Simulation summary

| compound | symmetry | system | method | result | measured |
|---|---|---|---|---|---|
| TiTaSb | I4/mmm | - | WC | average DOS within approximately ±0.2 eV of the Fermi level 0.640 states/eV per atom | - |
| Ta2HfMoP4 | Pmm2 | - | rev-vdW-DF2 | average DOS within approximately ±0.2 eV of the Fermi level 0.233 states/eV per atom | - |
| CaAgZnAl2 | Imm2 | - | r2SCAN | average DOS within approximately ±0.2 eV of the Fermi level 0.414 states/eV per atom; direction-averaged Drude plasma frequency 6.386 eV; ρ × λ (directional average) 10.77 10⁻¹⁶ Ω m² | - |
| CdGaF6 | R-3 | - | PBEsol | average DOS within approximately ±0.2 eV of the Fermi level 1.275 states/eV per atom | - |
| Ti2W7 | P-3m1 | - | PBEsol | average DOS within approximately ±0.2 eV of the Fermi level 0.721 states/eV per atom; Hill-averaged shear modulus GH 101.9 GPa; Hill-averaged Young's modulus 271.6 GPa; stiffness matrix element C11 397.2 GPa; stiffness matrix element C12 210.2 GPa; stiffness matrix element C13 200.9 GPa | - |
| Zr3W | Immm | - | HSEsol+SOC | average DOS within approximately ±0.2 eV of the Fermi level 0.713 states/eV per atom; mean Fermi speed 4.503 10⁵ m/s | - |
| Ti2Cu3Ga | R-3m | - | HSE06 | average DOS within approximately ±0.2 eV of the Fermi level 0.391 states/eV per atom; spin polarization near the Fermi level -16.33 %; maximum site-projected spin moment 1.313 μB | - |
| Pd | Fm-3m | -1.6% biaxial strain in the (110) plane | r2SCAN | average DOS within approximately ±0.2 eV of the Fermi level 2.068 states/eV per atom; mean Fermi speed 3.021 10⁵ m/s; direction-averaged Drude plasma frequency 7.478 eV; ρ × λ (directional average) 4.303 10⁻¹⁶ Ω m²; energy difference ΔE with respect to the unstrained lattice 4.830 meV per atom; average in-plane stress (σxx + σyy)/2 (tensile > 0) -3.367 GPa | unstrained Pd (Fm-3m): plasma energy = 6.5 eV (crystalline, Drude range up to 0.16 eV, damping 0.16 eV, optical) |
| Zn2Si | Immm | - | PBEsol | average DOS within approximately ±0.2 eV of the Fermi level 0.318 states/eV per atom; Hill-averaged shear modulus GH 14.67 GPa; Hill-averaged Young's modulus 41.47 GPa; direction-averaged Drude plasma frequency 10.95 eV; ρ × λ (directional average) 6.276 10⁻¹⁶ Ω m²; vt (polycrystal) 1.565 km/s | - |
| Sc2HfNbGe2 | P-4m2 | on the lattice of Sc2TiNbGe2 | MVS | average DOS within approximately ±0.2 eV of the Fermi level 0.681 states/eV per atom | - |
| Pd3Al | Pm-3m | cell parameters taken from Pd3In | SCAN | average DOS within approximately ±0.2 eV of the Fermi level 0.834 states/eV per atom; mean Fermi speed 3.386 10⁵ m/s | - |
| MoAl | P6_3/mmc | - | LDA | average DOS within approximately ±0.2 eV of the Fermi level 0.653 states/eV per atom; mean Fermi speed 5.784 10⁵ m/s | - |
| BaCo2SbAs | I4mm | - | HSE06 | average DOS within approximately ±0.2 eV of the Fermi level 0.406 states/eV per atom; Hill-averaged shear modulus GH 48.39 GPa; Hill-averaged Young's modulus 119.2 GPa; stiffness matrix element C11 154.6 GPa; stiffness matrix element C12 35.62 GPa; stiffness matrix element C13 52.61 GPa | - |
| Ti2AuNiAl2 | P-6m2 | - | r2SCAN | average DOS within approximately ±0.2 eV of the Fermi level 0.875 states/eV per atom; direction-averaged Drude plasma frequency 4.399 eV; unscreened plasma energy in the basal plane 2.716 eV; intraband plasma frequency ωp (E ∥ c) 6.580 eV; ρ × λ (directional average) 9.580 10⁻¹⁶ Ω m²; basal-plane ρλ 24.29 10⁻¹⁶ Ω m² | - |
| CdAg | R-3m | - | HSE06 | average DOS within approximately ±0.2 eV of the Fermi level 0.249 states/eV per atom | - |
| MgRuGa | Pmmm | - | PBEsol | average DOS within approximately ±0.2 eV of the Fermi level 0.607 states/eV per atom; mean Fermi speed 4.321 10⁵ m/s; Hill-averaged shear modulus GH 52.80 GPa; Hill-averaged Young's modulus 136.2 GPa; direction-averaged Drude plasma frequency 5.069 eV; ρ × λ (directional average) 12.31 10⁻¹⁶ Ω m² | - |
| ScNb3Zr2 | P-62m | cell parameters taken from ScHf3Zr2 | r2SCAN | average DOS within approximately ±0.2 eV of the Fermi level 1.239 states/eV per atom | - |
| SrCa2Ga | P4mm | - | HSE06 | average DOS within approximately ±0.2 eV of the Fermi level 0.672 states/eV per atom; mean Fermi speed 3.824 10⁵ m/s | - |
| ReB2-type ruthenium diboride | - | - | LDA | average DOS within approximately ±0.2 eV of the Fermi level 0.349 states/eV per atom | - |
| Heusler TiCu2Al | - | - | LDA | average DOS within approximately ±0.2 eV of the Fermi level 0.405 states/eV per atom; mean Fermi speed 5.142 10⁵ m/s | - |
| Fe5SiAs | P4/mmm | -1% biaxial strain in the (001) plane | PBEsol | average DOS within approximately ±0.2 eV of the Fermi level 1.097 states/eV per atom; spin polarization near the Fermi level -68.81 %; maximum site-projected spin moment 2.224 μB; energy difference ΔE with respect to the unstrained lattice 0.624 meV per atom; average in-plane stress (σxx + σyy)/2 (tensile > 0) -0.625 GPa | - |
| HfIn3N4 | Pm-3m | +1.6% (110) biaxial strain, out-of-plane dimension fixed | HSE06 | average DOS within approximately ±0.2 eV of the Fermi level 0.246 states/eV per atom; energy difference ΔE with respect to the unstrained lattice 7.651 meV per atom; average in-plane stress (σxx + σyy)/2 (tensile > 0) 5.879 GPa | - |
| V2IrCu | P4/mmm | - | vdW-DF-cx | average DOS within approximately ±0.2 eV of the Fermi level 1.320 states/eV per atom; mean Fermi speed 3.029 10⁵ m/s | - |
| CdY2Ag | P4/mmm | cell parameters taken from MgY2Ag | LDA+SOC | average DOS within approximately ±0.2 eV of the Fermi level 1.036 states/eV per atom; mean Fermi speed 2.725 10⁵ m/s | - |
| Sc4In2N | I4/mmm | - | LDA (VWN) | average DOS within approximately ±0.2 eV of the Fermi level 0.737 states/eV per atom | - |
| Sc3In | P6_3/mmc | cell parameters taken from Ti3In | OFR2 | average DOS within approximately ±0.2 eV of the Fermi level 1.604 states/eV per atom | - |
| Hf3WAl2 | P-3m1 | - | v2-sregTM | average DOS within approximately ±0.2 eV of the Fermi level 0.252 states/eV per atom | - |
| GaAl2PBi2 | P3m1 | cell parameters taken from GaAl2PSb2 | MVS | average DOS within approximately ±0.2 eV of the Fermi level 0.030 states/eV per atom | - |
| LaTaNbPt2 | I-4m2 | - | M11-L | average DOS within approximately ±0.2 eV of the Fermi level 1.178 states/eV per atom | - |
| Sr5Mg | P4/mmm | cell parameters taken from Ca5Mg | LDA | average DOS within approximately ±0.2 eV of the Fermi level 1.210 states/eV per atom | - |
| Cu2In | Cmcm | - | optB88-vdW | average DOS within approximately ±0.2 eV of the Fermi level 0.279 states/eV per atom | - |
| hcp gold | P6_3/mmc | uniaxial strain ∥ [11-20]: +0.5% | OFR2 | average DOS within approximately ±0.2 eV of the Fermi level 0.293 states/eV per atom; mean Fermi speed 13.21 10⁵ m/s | - |